As substituting for Sn in Nb6MoSn [Pm-3] (1 in 4) was studied in DFT-HSE06 (remark: doubtful: it includes the strain energy of another functional's geometry), where its substitution energy equals -0.80 eV.